r2SCAN + Boltzmann transport gives Pd₂In (space group Pnma) (remark: this method missed its lab check) a λ_a at 295 K, electron mean free path from (ρλ)_a/ρ_ph,a of 9.50 nm, an electron mean free path λ along b at 295 K, from the ρλ product and the phonon-limited resistivity of 11.2 nm, an electron mean free path in the c direction at 295 K, as the ρλ product over the electron-phonon resistivity of 13.8 nm, a λ_e along a (current-weighted, T = 295 K) of 11.3 nm, a current-weighted electron MFP along b at 295 K of 12.8 nm and a current-weighted electron MFP along c at 295 K of 15.9 nm.